First-principles data

[r2SCAN] tetragonal (P42/nmc) Hf0.5Zr0.5O2 with Y on 12.5% of the cation sites and Nb on 12.5% of the cation sites, stress-free, one quasi-random Hf12Zr12Y4Nb4O64 cell (remark: not checked against measurements): min(apc, bpc, cpc) = 5.107 angstrom, intermediate pseudocubic lattice parameter = 5.119 angstrom, largest of the three pseudocubic cell lengths = 5.213 angstrom
[r2SCAN] wurtzite Al0.67Sc0.33N with Ca on 12.5% of the cation sites and compensating vacancies on 4.17% of the N sites, stress-free, one quasi-random Al26Sc16Ca6N46 cell, single domain (remark: the same calculation in r2SCAN+rVV10 missed its lab check; linear only in small strains): piezoelectric charge coefficient (d33) = 41.1 pm/V, piezoelectric charge coefficient (d31) = -14.6 pm/V, piezoelectric charge coefficient (d15) = -2.9 pm/V, effective thin-film piezoelectric constant d33,f, clamped in plane, along c = 19.19 pm/V
[RPBE//rev-vdW-DF2] surface reaction PH(ads) → H(ads) + P(ads) on Ir(111) (remark: not checked against measurements): reaction energy for separately adsorbed reactants and products = -0.52 eV
[r²SCAN+rVV10//rev-vdW-DF2] H abstraction from CH3CH2OH* to give CH2CH2OH* and H* on Ru(0001) bearing 1.3 PhEt per nm², 1.59 nm² cell, PhEt: ethylbenzene (remark: the same calculation in rev-vdW-DF2 missed its lab check on clean surfaces' barriers; the clean surface's cell may differ in width): transition-state energy relative to that on the clean surface, both referenced to the gas phase = 0.38 eV
[ωB97X-D3(BJ)] gaseous IrCp(CO)(OH2)⁺, doublet, cation of: aqua(carbonyl)(cyclopentadienyl)iridium: ZPE = 3.236 eV
[TASK] V_S near the a-HfO2/1L-MoS2 interface, 1.5 Å into the monolayer MoS2 from interface 2, at a site bonded to 3 Mo (remark: one site in one model; shallow levels aren't counted; a broken-symmetry spin state): stable charge state with the Fermi level at the VBM of monolayer MoS2 = 1 e, q_stable (EF = E_CBM of monolayer MoS2) = -1 e
[PBEsol + defect scattering theory] molybdenum silicide (MoSi2) in I4/mmm, Ti at the Si position (TiSi) (remark: not checked against measurements; only the initial slope, as a whole at.% may add far less): direction-averaged residual resistivity per atomic percent in the dilute limit = 15.8 μΩ cm per at.%
[LAK on r²SCAN geometries] amorphous InGaZnO4 (cooled at 270 K/ps), Zn atom (bonded to 3 O; to 4 O without the defect; 2.54 Å from the defect) at interstitial H (charge -1; as a hydroxyl; nearest metals Ga at 2.4 Å, In at 2.5 Å, Zn at 2.5 Å, In at 2.8 Å and In at 2.8 Å) (remark: such values missed their lab check; a learned potential made the glass; metals trap two of the electrons, and in HSE06 such forms are almost never as stable as charge +1; includes a lasting rearrangement of the glass): nuclear quadrupole coupling constant C_Q of ⁶⁷Zn = 12.1 MHz
[RPBE + harmonic transition-state theory on rescaled rev-vdW-DF2 geometries and vibrations] C out-diffusion at Si-terminated CoSi2(111), 2.0 C atoms/nm², from its most stable site 2.58 to 5.16 Å deep to that up to 2.58 Å deep (remark: not checked against measurements; the thin clean slab is slightly more stable with its upper planes slid; a whole plane shifted sideways, so it may depend on the slab's size; metastable, as a structure with a displaced host atom lies lower; the saddle leads to a state with a displaced host atom): log₁₀ rate constant (s⁻¹) at 200 °C = 6.4, log₁₀ rate constant (s⁻¹) at 300 °C = 7.6, log₁₀ rate constant (s⁻¹) at 400 °C = 8.4
[r²SCAN on r²SCAN+rVV10 geometries] a free-standing (011) film of 8 cation layers cut from polar orthorhombic (Pca21) HfO2, polar axis c, with 1 × (OH⁻ added on the positive face and H⁺ added on the negative face) per 37 Å² cell (remark: not checked against measurements; sensitive to the arrangement of H): difference in vacuum energy level, positively poled face minus negatively poled face = 1.33 eV
[B3LYP-D4/C-PCM] the second intermediate in the aqueous cleavage of the Si-N bond of SiF2-NH in the ring SiF2NH(SiH2NH)2 (a cluster model of silicon nitride) by HF, 3 further explicit waters, etchant at 1 mol/L, associative path; at this point: adduct: Si–N_LG distance (LG: leaving group) = 1.954 angstrom
[r2SCAN] amorphous indium gallium zinc oxide with an atomic ratio of In:Ga:Zn = 1:3:6, Zn atom (bonded to 3 O; to 4 O without the defect; 1.75 Å from the defect) at an O vacancy (charge 0; the missing O was bonded to 1 In and 2 Zn; nearest metals Zn at 1.6 Å, Zn at 1.7 Å, In at 1.9 Å, Zn at 3.0 Å and Zn at 3.0 Å) (remark: not checked against measurements; a learned potential made the glass; with the core hole its sign may differ): initial-state contribution to the Zn 1s binding energy shift from the average over Zn atoms in the defect-free film = 0.85 eV, ΔEB(Zn 1s, initial state) with respect to the same site in the defect-free cell = 0.92 eV
[r2SCAN] N_O defect in a-In-Zn-O (In/Zn = 1/2), at an O site originally bonded to Zn at 1.88 Å, Zn at 1.92 Å, Zn at 1.94 Å, Zn at 2.12 Å, Fermi level at the conduction band minimum, against ½N2 and ½O2 (remark: a learned potential made the glass; not checked against measurements, and a related check on crystals missed; one site in one model; in a larger cell the conduction band may take its electrons): defect formation energy, q = -1 = 4.54 eV
[HSE06] diamond cubic Si in Fd-3m, Te on Si's site next to a vacancy of Si, charge +1, spin 1/2, about Cs symmetry, nucleus: Te with 3 Si at 2.59 to 2.60 Å, part of the defect, 3.74 Å from the atom with the most spin (remark: the isotropic part lacks core polarization; in a test radical the isotropic part was over 25% off the all-electron value): isotropic ¹²⁵Te hyperfine coupling a = -128 MHz, axial ¹²⁵Te hyperfine coupling b (A∥ = a + 2b) = 6.87 MHz
[dielectric-dependent range-separated hybrid r²SCAN] substitutional defect Cl_Se in an unsupported 2H-MoSe2 sheet one monolayer thick (remark: such values missed their lab check): ε(0/1+) − Ev = 1.48 eV, Ec − ε(0/1+) = 0.96 eV, CTL (+1/0) w.r.t. vacuum = -4.51 eV, ε(1−/0) − Ev = 2.22 eV, Ec − ε(1−/0) = 0.21 eV, CTL (0/-1) w.r.t. vacuum = -3.76 eV
[r²SCAN-D4/SMD//B3LYP-D4 with no outer waters] the aqueous conversion of [Co(C2H4O7P2)(H2O)3]⁻ (octahedral, quintet, ligand bound by 1 alcohol O and 2 phosphoryl O, protonated at phosphoryl O) to [Co(C2H5O7P2)(OH)(H2O)3]⁻ (octahedral, singlet, ligand bound by 2 phosphoryl O, protonated at alcohol O and phosphoryl O), balanced by liquid water; ligand, in any protonation state: 1-hydroxyethane-1,1-diphosphonate (remark: not checked against measurements; a ligand is largely a radical, so the oxidation state is only formal): standard ΔG at 25 °C = -3.1 kJ/mol
[rev-vdW-DF2] gaseous Ga(C10H18NO2)2Cl (C10H18NO2 has SMILES CCOCCCN=C(C)C=C(C)[O-]), from the crystal with space group P21/c, 4 formula units per primitive cell: permanent dipole moment = 2.11 D, mean distance between bonded gallium and chlorine atoms = 2.251 angstrom, mean distance between bonded gallium and oxygen atoms = 1.918 angstrom, mean distance between bonded gallium and nitrogen atoms = 2.043 angstrom
[rev-vdW-DF2] gaseous ZnCl2, from the crystal with space group P42/nmc, 2 formula units per primitive cell: permanent dipole moment = 0.01 D, harmonic wavenumber of the lowest-frequency vibrational mode = 107 cm⁻¹
[transition-state theory on HSE06-D3(BJ)//r²SCAN+rVV10] amorphous Si3N4 with 4.3 NH2 and 4.3 NH per nm², MoO2Cl2 adsorbed on a full inhibitor layer of HCOOH (bound by HCOOH + NH2* → CHO2* + NH3; 4.3 per nm²), less one molecule per cell,, 1.16 nm² cell (remark: not checked against measurements; one patch of a glass that a learned potential made; the slab has a lower form; with estimated vibrations): activation energy for molecular desorption from the Arrhenius equation at 400 °C = 1.25 eV, log10 of the first-order rate constant for molecular desorption in s⁻¹ at 250 °C = 4.8, log10 of the first-order rate constant for molecular desorption in s⁻¹ at 400 °C = 7.5, log10 of the first-order rate constant for molecular desorption in s⁻¹ at 550 °C = 9.2
[ωB97M-V//ωB97X-D3(BJ)] gaseous TeMe(NHMe), name: methyl(methylamido)tellurium (remark: not checked against measurements; spin-contaminated; the ion is at best metastable): vertical detachment energy (VDE) of the anion = 1.25 eV
[r²SCAN+rVV10] initially bare bixbyite Y2O3(111), after adsorbing 6.2 HCl per nm², 1.94 nm² cell (remark: a rebuilt layer, which a real surface needn't reach): number of cleaved back bonds in the supercell = 10
[r²SCAN with semicore states] amorphous In-Ga oxide (In:Ga = 2:1), In atom (bonded to 6 O at 2.00 to 2.46 Å), defect-free, quenched sample 2 (remark: such values missed their lab check, which had only other elements; a learned potential made the glass): C_Q(¹¹⁵In) = -323 MHz
[ωB97X-D3(BJ)] gas-phase reaction HfCpCl3 + Si(OCH3)(OSiH3)3 → Hf(CH3O)Cl3 + Si(OSiH3)3(cyclo[CHCHCHCHCH]), second reactant: a molecular model of a methoxy group; surface modeled: silica: interatomic distance R(Hf-O) of the newly created bond in the first product = 1.87 angstrom, MBO of the newly formed Hf–O bond in product 1 = 1.17, Hirshfeld partial charge on the Hf atom of the first product = 0.71 e, distance between the newly bonded Si and C atoms in the second product = 1.87 angstrom, Mayer's bond order for the new silicon-carbon bond in the second-listed product = 0.98, q_Hirshfeld(Si) at the reaction site in the second product = 0.56 e
[RPBE] Ni solute at the Σ9 (114)[1-10] STGB in bcc Mo, 1.19 solute atoms per nm² (remark: the same calculation in r2SCAN missed its lab check): energy change on moving the solute from its most stable bulk Mo site to the most stable segregation site (negative if bound) = -1.28 eV
[r²SCAN+rVV10] bare NiSi(010), in the setting Pnma, whose b is the shortest axis, reaction [C4H9S]* + HfCl4 → Cl* + [C4H9S]HfCl3* at a full inhibitor layer of butanethiol (bound by BuSH → C4H9S* + H*; 4.4 per nm²), 1.13 nm² cell (remark: the slab has a lower form): TS bond length of the reacting Hf–S pair = 2.93 angstrom, TS bond length of the reacting Hf–Cl pair = 2.33 angstrom, TS bond length of the reacting Cl–Ni pair = 5.60 angstrom, TS bond length of the reacting S–Ni pair = 2.99 angstrom
[r²SCAN+rVV10] In on B's site beside an adatom of H in free-standing monolayer h-BN (remark: depends on the cell's size; a lower bound, as the guest's own compounds aren't counted; not checked against measurements): formation energy when neutral (B-rich, with In from solid In and H from H2 gas) = 5.34 eV, formation energy when neutral (N-rich, with In from solid In and H from H2 gas) = 2.65 eV
[ωB97M-V//PBE0-D3(BJ)] gas-phase reaction IrCl3 + SiH4 → IrHCl2 + SiH3Cl (remark: not checked against measurements): reaction enthalpy at 298 K = -105.6 kJ/mol, reaction free energy at 298 K and 1 bar = -109 kJ/mol, reaction free energy at 500 K and 1 bar = -112 kJ/mol, reaction free energy at 700 K and 1 bar = -116 kJ/mol
[scalar-relativistic LDA] an isolated pair of neutral Si and Tc atoms, lowest electronic state found, relative to the separate atoms (remark: not checked against measurements): interaction energy at a separation of 1.8 Å = -3.576 eV, interaction energy at a separation of 2 Å = -5.059 eV
[ωB97M(2)//PBE0-D3(BJ)] gas-phase reaction Ti(NEtMe)4 + H2O → Ti(NEtMe)3(OH) + HNEtMe (remark: not checked against measurements): reaction enthalpy at 298 K = -50.8 kJ/mol
[transition-state theory on rev-vdW-DF2//r²SCAN+rVV10] wurtzite CoO(0001) with 5.7 bridging OH per nm² (a model of native cobalt oxide), HfCl4 adsorbed on a full inhibitor layer of acetic acid (bound by AcOH + OH* → C2H3O2* + H2O; 5.7 per nm²), less one molecule per cell,, 1.40 nm² cell, gas at 10 Pa (remark: not checked against measurements; this method nearly closes the oxide's gap; with estimated vibrations): log10 of the equilibrium fractional coverage by the intact molecule at 250 °C, ignoring reactions = 0.0
[rev-vdW-DF2] cyclo[C(CHCH2)CCHCHCH] adsorbed on Si-terminated IrSi(011) (axes b < a < c): shortest adsorbate-to-substrate C–Ir bond distance = 2.19 angstrom, shortest adsorbate-to-substrate C–Si bond distance = 1.87 angstrom, longest carbon-carbon bond length in the adsorbate = 1.52 angstrom
[TASK on r²SCAN geometries] β-Ga2O3 (space group C2/m) doped with 1.6×10²¹ cm⁻³ Hf (4.17% substitution on the Ga sublattice), periodic array of neutral dopants, site beside 6 O, at the undoped r2SCAN lattice, site symmetry m, no spin-orbit coupling (remark: not checked against measurements): doping-induced valence band edge shift (aligned at the host cores) = -0.071 eV, remaining spectral weight at the top of the valence band = 94 %, projection of the VBM state onto Hf = 0.0 %, EC(doped) − EC(undoped) with the host cores aligned = 0.004 eV, unfolded weight at the conduction band edge Ec = 97 %, CBM weight on Hf = 0.9 %